Computed values

[LAK + Boltzmann transport with a constant mean free path] W5Si3 (I4/mcm), r2SCAN structure (remark: not checked against measurements): orbital contribution to the transverse MR ratio (3-axis avg., B·λ = 100 T·nm) = 1.9 %, orbital contribution to the transverse MR ratio (3-axis avg., B·λ = 1000 T·nm) = 51 %, orbital magnetoresistance with field parallel to current (average of three axes, B times mean free path = 100 T nm) = 0.67 %, orbital magnetoresistance with field parallel to current (average of three axes, B times mean free path = 1000 T nm) = 11 %
[rev-vdW-DF2] reaction Ti(N(CH3)2)2Cp(NH)* → Ti(HN(CH3)2)(N(CH3)2)CpN* on N/Ti-terminated TiN(100) (remark: this method missed its lab check; a much lower path may exist): forward barrier E_a,fwd, referenced to the adsorbed reactant = 2.03 eV
[LAK on r²SCAN geometries] amorphous In-Ga-Zn oxide (In:Ga:Zn = 1:2:1), O atom (bonded to 3 In and 1 Ga at 2.06 to 2.37 Å), defect-free, quenched sample 4 (remark: such values missed their lab check; a learned potential made the glass): NQCC C_Q for ¹⁷O = -2.83 MHz
[r²SCAN-D4/SMD//B3LYP-D4 with no outer waters] the aqueous conversion of [Cu(C3H2O4)2(H2O)]²⁻ (square pyramidal, doublet, ligand bound by 4 carboxyl O) to [Cu(C3H2O4)2]²⁻ (square planar, doublet, ligand bound by 4 carboxyl O), balanced by liquid water; ligand, in any protonation state: malonate (remark: not checked against measurements): standard Gibbs energy change (ΔG°, 25 °C) = 0.2 kJ/mol
[scalar-relativistic LDA] two-atom system of uncharged Se and Kr in free space, lowest potential curve found, separated-atom asymptote set to zero (remark: not checked against measurements): interatomic potential energy U(r) at r = 0.3 Å = 7879.1 eV, interatomic potential energy U(r) at r = 0.35 Å = 5304.6 eV, interatomic potential energy U(r) at r = 0.4 Å = 3699.5 eV, interatomic potential energy U(r) at r = 0.45 Å = 2635.3 eV, interatomic potential energy U(r) at r = 0.5 Å = 1940.5 eV, interatomic potential energy U(r) at r = 0.6 Å = 1092.6 eV
[r²SCAN+rVV10] hydroxylated α-cristobalite SiO2(101) (4.9 OH/nm², single silanols), etch step (*O)3Si(SH) + HCl(g) → (*O)2SiCl(SH) + *OH (HCl breaking the Si-O back bond), lateral cell size: 1.63 nm² (remark: this method missed its lab check on barriers): E(TS) − E(adsorbed reactants) = 1.72 eV, TS energy relative to isolated reactants = 1.31 eV, reverse activation barrier = 0.39 eV
[CCSD(T)//PBE0-D3(BJ)] gas-phase reaction Al(N(CH3)2)2(acac) → Al(N(CH3)2)(acac) + N(CH3)2, acac: acetylacetonate (remark: not checked against measurements): enthalpy of reaction at 298 K = 360.5 kJ/mol
[transition-state theory on r²SCAN+rVV10] non-crystalline HfO2 with 6.7 surface OH groups per square nanometer, reaction O-H* + HfCp(NMe2)3 → O-Hf(C5H5)(NMe2)2* + HNMe2 (HfCp(NMe2)3 = (cyclopentadienyl)tris(dimethylamido)hafnium) at a full inhibitor layer of (dimethylamino)trimethylsilane (bound by SiMe3(NMe2) + H* → SiC3H9* + C2H7N; 2.5 per nm²), less one molecule per cell,, A = 1.19 nm², P = 10 Pa (remark: not checked against measurements; one patch of a glass that a learned potential made; with estimated vibrations): log10 of the site-normalized net reaction rate in s⁻¹ at 150 °C, with competing channels neglected = -3.4, log10 of the site-normalized net reaction rate in s⁻¹ at 250 °C, with competing channels neglected = -4.2, log10 of the site-normalized net reaction rate in s⁻¹ at 350 °C, with competing channels neglected = -4.7
[r²SCAN + transition-state theory] oxygen vacancy in low-density amorphous InGaZnO4 (5.53 g/cm³), realization no. 1 of the 168-atom cell (remark: a learned potential made the glass; not checked against measurements): diffusion activation energy of the defect (charge state +2, 100–400 °C) = 1.37 eV, log₁₀(D₀ / cm² s⁻¹) for charge state +2, 100–400 °C = -2.0
[transition-state theory on rev-vdW-DF2//r²SCAN+rVV10] hydroxylated monoclinic ZrO2(-111), with 4.5 bridging OH per nm², tricarbonyl(trimethylenemethane)ruthenium adsorbed on a full inhibitor layer of butanethiol (bound by BuSH + OH* → C4H9S* + H2O; 3.0 per nm²), less one molecule per cell,, 1.33 nm² cell, gas at 10 Pa (remark: not checked against measurements; with estimated vibrations): log10 of the fractional coverage of physisorbed or chemisorbed intact molecules in equilibrium with the gas at 250 °C, not counting reactions = -6.3
[r2SCAN meta-GGA] amorphous InGaZnO_x (In/Ga/Zn molar ratio 1/3/6), Zn atom (with a share of the trapped electrons; neighbours O at 1.94, 2.02 and 2.49 Å; nearest metal Zn at 2.49 Å; 4.71 Å from the defect) at an O vacancy holding one H (charge -1; as H on metal; the missing O was bonded to 1 In and 2 Zn; nearest metals Zn at 1.8 Å, In at 2.1 Å, Zn at 2.8 Å, Zn at 2.8 Å and Zn at 3.0 Å) (remark: not checked against measurements; a learned potential made the glass; it may ionize in a larger cell; metals trap two of the electrons, and in HSE06 such forms are almost never as stable as charge +1; without the cell's charged background, about 0.2 eV higher per unit of positive charge; with the core hole its sign may differ): initial-state zinc 1s core-electron binding energy minus its mean value in the film without defects = 0.55 eV, initial-state chemical shift of the Zn 1s XPS binding energy from the same atom's defect-free value = 0.40 eV
[r²SCAN ΔSCF on r²SCAN+rVV10 geometries] Mo(110) slab with a p(2×1) array of O adatoms in threefold-coordinated hollows (½ monolayer), surface Mo atom (bonded to O and 10 Mo, and to Cl of the adsorbate; 1.1 Å below the adsorbate-free surface's top heavy atom; one of 2 alike) beside reacted SiCl4 (split into Cl3Si (on O) and Cl (on Mo)), θ = 0.89 nm⁻² (remark: its lab check passed, but had no case like this; other products may be lower): Mo 3d5/2 BE (vs. E_F, one-point calibration to experiment) = 228.11 eV, Mo 3d5/2 chemical shift referenced to the substrate's own Mo 3d5/2 line = 0.21 eV, Mo 3d5/2 CLS in the initial-state approximation, relative to the substrate peak = 0.36 eV, final-state component of the Mo 3d5/2 CLS (referenced to the substrate line) = -0.15 eV